- near-interfacial oxygen vacancy in the HfSiO4/Si(001) system, a-HfSiO4 on the top Si(001) face, 0.8 Å into the HfSiO4 from interface 1, site coordination 2 Si: HSE06 (remark: one site in one model; one charge is only metastable; a nearby site is lower; a lower state of another sort isn't counted; a lower structure may be missing; this method missed its lab check) (+2/0) charge transition level above the a-HfSiO4 VBM 2.47 eV, Ec − E(+2/0), amorphous HfSiO4 3.43 eV